Ti4MnNiZnMgO12 [P1, No. 1]
functional: HSE
theoretical band gap: 3.41 eV

W3Al8 [C2/m]
functional: r²SCAN
theoretical band gap: 0.00 eV

AuMnAg2Cl6 [P1, No. 1]
functional: HSE
theoretical band gap: 0.09 eV

PtCrMo2N [P4/mmm, No. 123]
functional: r²SCAN
theoretical band gap: 0.00 eV